DFT results

DFT-r2SCAN gives AsDyPd (Pnma) an imaginary part of the dielectric constant due to interband transitions at 3 eV of 15 and an imaginary part of the dielectric constant due to interband transitions at 5 eV of 9.0.

DFT-r2SCAN gives Ca₂Ru₂Zn (Immm) an imaginary part of the dielectric constant due to interband transitions at 3 eV of 14 and an imaginary part of the dielectric constant due to interband transitions at 5 eV of 4.1.

DFT-r2SCAN gives AuGa₂Sc₄Zn (R3̄m) an imaginary part of the dielectric constant due to interband transitions at 0.5 eV of 51, an imaginary part of the dielectric constant due to interband transitions at 0.75 eV of 24, an imaginary part of the dielectric constant due to interband transitions at 1 eV of 24, an imaginary part of the dielectric constant due to interband transitions at 1.25 eV of 21, an imaginary part of the dielectric constant due to interband transitions at 1.5 eV of 22 and an imaginary part of the dielectric constant due to interband transitions at 2 eV of 18.

DFT-r2SCAN predicts that hcp Fe (P63/mmc) has an imaginary part of the dielectric constant due to interband transitions at 0.5 eV of 21, an imaginary part of the dielectric constant due to interband transitions at 0.75 eV of 19, an imaginary part of the dielectric constant due to interband transitions at 1 eV of 13, an imaginary part of the dielectric constant due to interband transitions at 1.25 eV of 13, an imaginary part of the dielectric constant due to interband transitions at 1.5 eV of 16 and an imaginary part of the dielectric constant due to interband transitions at 2 eV of 22.

DFT-r2SCAN predicts that InNbRh₂ (P4/mmm) has an imaginary part of the dielectric constant due to interband transitions at 3 eV of 14 and an imaginary part of the dielectric constant due to interband transitions at 5 eV of 11.

DFT-r2SCAN gives BaPt₂ScZn (I4̄m2) an imaginary part of the dielectric constant due to interband transitions at 0.5 eV of 49, an imaginary part of the dielectric constant due to interband transitions at 0.75 eV of 39, an imaginary part of the dielectric constant due to interband transitions at 1 eV of 33, an imaginary part of the dielectric constant due to interband transitions at 1.25 eV of 22, an imaginary part of the dielectric constant due to interband transitions at 1.5 eV of 18 and an imaginary part of the dielectric constant due to interband transitions at 2 eV of 12.

DFT-r2SCAN predicts that BiGaZn (F4̄3m) has an imaginary part of the dielectric constant due to interband transitions at 3 eV of 5.9 and an imaginary part of the dielectric constant due to interband transitions at 5 eV of 4.4.

DFT-r2SCAN gives Al₂AuRh (Cm) an imaginary part of the dielectric constant due to interband transitions at 0.5 eV of 28, an imaginary part of the dielectric constant due to interband transitions at 0.75 eV of 28, an imaginary part of the dielectric constant due to interband transitions at 1 eV of 22, an imaginary part of the dielectric constant due to interband transitions at 1.25 eV of 21, an imaginary part of the dielectric constant due to interband transitions at 1.5 eV of 21 and an imaginary part of the dielectric constant due to interband transitions at 2 eV of 20.